First-principles data

crystal & space group & case & theory & result \\
\hline
RbSF$_{5}$ & Pnma & (100) surface & r2SCAN+rVV10 & γ$_{surf}$ 0.2 J/m2 \\
Cd2ZnTe2Se & P3m1 & - & DFT-HSE06 & computed E$_{gap}$ 1.3 eV \\